{"formula": "nitrogen substituting for oxygen in amorphous indium gallium oxide with In:Ga = 1:5", "case": "at the oxygen site whose three bonds to gallium measured 1.84, 1.85 and 2.14 Å before defect formation", "xc": "HISS", "remark": "a learned potential made the glass; not checked against measurements, and a related check on crystals missed; a single hole may be bound too weakly; one site in one model", "E_CBM - E(+1/0) [eV]": 1.62, "E_CBM - E(0/−1) [eV]": 0.96, "E(+1/0) - E_VBM [eV]": 2.59, "E(0/−1) - E_VBM [eV]": 3.25}
{"formula": "3R-MoS2", "sg": "R3m", "case": "Ba on Mo's site", "xc": "HSE06 hybrid DFT", "nearest-neighbour distance d_NN of Ba (neighbour: S), charge 0 [Å]": 2.70, "distance of the Ba atom from the lattice site, charge 0 [Å]": 1.16, "nearest-neighbour distance d_NN of Ba (neighbour: S), charge -1 [Å]": 2.70, "distance of the Ba atom from the lattice site, charge -1 [Å]": 1.03, "nearest-neighbour distance d_NN of Ba (neighbour: S), charge -2 [Å]": 2.71, "distance of the Ba atom from the lattice site, charge -2 [Å]": 0.88}